Calculated properties

r2SCAN+rVV10 shifted to the HSE06 gap predicts that Na2LaScTe4 [P2/m] has a computed absorption edge offset above E_g of 0.66 eV, a direct absorption onset at α = 10 μm⁻¹ of 2.50 eV, an absorption coefficient at 589 nm from direct transitions of 0.35 per μm and an ideal solar cell efficiency for a 0.5 μm thick absorber with direct absorption only of 13.5 %.

r2SCAN shifted to the HSE06 gap predicts that monoclinic Dy3LaS6 [P2_1/m, #11] (remark: 4f levels left out) has a computed absorption edge offset above E_g of 0.74 eV, a direct absorption onset at α = 10 μm⁻¹ of 3.69 eV, an absorption coefficient at 589 nm from direct transitions of 0.024 per μm and an ideal solar cell efficiency for a 0.5 μm thick absorber with direct absorption only of 8.4 %.

r2SCAN+rVV10 shifted to the HSE06 gap predicts that monoclinic PaY2Tl2Se6 [C2/m, #12] has a computed absorption edge offset above E_g of 0.06 eV, a direct absorption onset at α = 10 μm⁻¹ of 4.27 eV, an absorption coefficient at 589 nm from direct transitions of 0.00 per μm and an ideal solar cell efficiency for a 0.5 μm thick absorber with direct absorption only of 12.9 %.

r2SCAN+rVV10 shifted to the HSE06 gap gives CsMg4P3 [P4/mmm] a computed absorption edge offset above E_g of 0.64 eV, a direct absorption onset at α = 10 μm⁻¹ of 3.41 eV, an absorption coefficient at 589 nm from direct transitions of 0.00 per μm and an ideal solar cell efficiency for a 0.5 μm thick absorber with direct absorption only of 9.5 %.

r2SCAN+rVV10 shifted to the HSE06 gap gives Hg3CdS4 [I-42m] a computed absorption edge offset above E_g of 0.01 eV, a direct absorption onset at α = 10 μm⁻¹ of 2.12 eV, an absorption coefficient at 589 nm from direct transitions of 9.9 per μm and an ideal solar cell efficiency for a 0.5 μm thick absorber with direct absorption only of 25.9 %.

r2SCAN shifted to the HSE06 gap gives monoclinic Np2LaLi3S6 [C2/m, #12] a computed absorption edge offset above E_g of 0.13 eV, a direct absorption onset at α = 10 μm⁻¹ of 2.09 eV, an absorption coefficient at 589 nm from direct transitions of 10 per μm and an ideal solar cell efficiency for a 0.5 μm thick absorber with direct absorption only of 24.5 %.

r2SCAN shifted to the HSE06 gap gives tetragonal AuRb2F5 [P4/mmm, #123] a computed absorption edge offset above E_g of 3.05 eV, a direct absorption onset at α = 10 μm⁻¹ of 6.43 eV, an absorption coefficient at 589 nm from direct transitions of 0.00 per μm and an ideal solar cell efficiency for a 0.5 μm thick absorber with direct absorption only of 0.3 %.

r2SCAN+rVV10 shifted to the HSE06 gap predicts that orthorhombic NaAuBr4·2H2O [Pnma, #62] has a computed absorption edge offset above E_g of 0.31 eV, a direct absorption onset at α = 10 μm⁻¹ of 2.47 eV, an absorption coefficient at 589 nm from direct transitions of 0.15 per μm and an ideal solar cell efficiency for a 0.5 μm thick absorber with direct absorption only of 16.3 %.